At the PBEsol on HSE06 geometries level, Zn on Ga's site next to a vacancy of N in wurtzite GaN in P63mc (charge +1, spin 1/2, about Cs symmetry, nucleus: Ga with 4 N at 1.93 to 1.99 Å, 6.24 Å from the atom with the most spin) (remark: this charge is never the stable one) shows a ⁶⁹Ga quadrupolar coupling constant CQ of 12.6 MHz and a Voronoi spin population of the atom of 0.004 electrons.